DFT results

- Li4Hf16Pd17Sn17 (I-4), element: Sn: r2SCAN, calibrated ¹¹⁹Sn Mössbauer isomer shift 1.49 mm/s
- Cs2SnH2Br4 (C2/m), element: Sn: r2SCAN, calibrated ¹¹⁹Sn Mössbauer isomer shift 1.49 mm/s
- Sn3IrBO3 (R3): r2SCAN+rVV10, calibrated ¹¹⁹Sn Mössbauer isomer shift 2.28 mm/s
- Gd2SnO2Cl4 (P-3m1): r2SCAN+rVV10, calibrated ¹¹⁹Sn Mössbauer isomer shift 4.41 mm/s
- malayaite (CaSnSiO5): r2SCAN+rVV10, calibrated ¹¹⁹Sn Mössbauer isomer shift 0.00 mm/s